an isolated pair of neutral Ga and In atoms, lowest electronic state found, spin-unrestricted; scalar-relativistic r²SCAN; net number of unpaired spins (1.4 Å apart): 2; net number of unpaired spins (1.5 Å apart): 2; net number of unpaired spins (1.6 Å apart): 2; net number of unpaired spins (1.8 Å apart): 2; net number of unpaired spins (2 Å apart): 2; net number of unpaired spins (2.2 Å apart): 2
an isolated pair of neutral F and Pb atoms, lowest electronic state found, spin-unrestricted; scalar-relativistic ωB97M-V (remark: unlike r2SCAN's); net number of unpaired spins (0.35 Å apart): 3; net number of unpaired spins (0.9 Å apart): 1
an isolated pair of neutral Kr and Pt atoms, lowest electronic state found, spin-unrestricted; scalar-relativistic CCSD(T) (remark: unlike r2SCAN's); net number of unpaired spins (2.6 Å apart): 0.00
isolated system of one neutral tin atom and one neutral thallium atom, unrestricted formalism, lowest electronic state obtained; scalar-relativistic LDA (remark: unlike r2SCAN's); net number of unpaired spins (2.2 Å apart): 1
isolated system of one neutral arsenic atom and one neutral rhodium atom, unrestricted formalism, lowest electronic state obtained; scalar-relativistic r²SCAN; net number of unpaired spins (0.7 Å apart): 2; net number of unpaired spins (0.8 Å apart): 2; net number of unpaired spins (0.9 Å apart): 2; net number of unpaired spins (1 Å apart): 2; net number of unpaired spins (1.1 Å apart): 2; net number of unpaired spins (1.2 Å apart): 2
isolated neutral Fe–Fe diatomic system, unrestricted formalism, lowest electronic state obtained; scalar-relativistic ωB97M-V (remark: unlike r2SCAN's); net number of unpaired spins (0.35 Å apart): 0.00; net number of unpaired spins (1.3 Å apart): 0.00; net number of unpaired spins (1.8 Å apart): 8
isolated system of one neutral indium atom and one neutral mercury atom, unrestricted formalism, lowest electronic state obtained; scalar-relativistic Hartree-Fock (remark: unlike r2SCAN's); net number of unpaired spins (0.6 Å apart): 3; net number of unpaired spins (1.5 Å apart): 3; net number of unpaired spins (1.6 Å apart): 3
isolated system of one neutral lithium atom and one neutral gold atom, unrestricted formalism, lowest electronic state obtained; scalar-relativistic LDA (remark: unlike r2SCAN's); net number of unpaired spins (0.3 Å apart): 0.00
an isolated pair of neutral Be and Pb atoms, lowest electronic state found, spin-unrestricted; scalar-relativistic LDA (remark: unlike r2SCAN's); net number of unpaired spins (0.6 Å apart): 0.00
isolated system of one neutral carbon atom and one neutral sodium atom, unrestricted formalism, lowest electronic state obtained; scalar-relativistic r²SCAN; net number of unpaired spins (0.07 Å apart): 1; net number of unpaired spins (0.1 Å apart): 1; net number of unpaired spins (0.125 Å apart): 1; net number of unpaired spins (0.15 Å apart): 1; net number of unpaired spins (0.2 Å apart): 1; net number of unpaired spins (0.25 Å apart): 3
isolated system of one neutral lithium atom and one neutral calcium atom, unrestricted formalism, lowest electronic state obtained; scalar-relativistic ωB97M-V (remark: unlike r2SCAN's); net number of unpaired spins (1.6 Å apart): 1
an isolated pair of neutral Rh and Te atoms, lowest electronic state found, spin-unrestricted; scalar-relativistic r²SCAN; net number of unpaired spins (0.35 Å apart): 3; net number of unpaired spins (0.4 Å apart): 3; net number of unpaired spins (0.45 Å apart): 1; net number of unpaired spins (0.6 Å apart): 1; net number of unpaired spins (0.8 Å apart): 1; net number of unpaired spins (0.9 Å apart): 1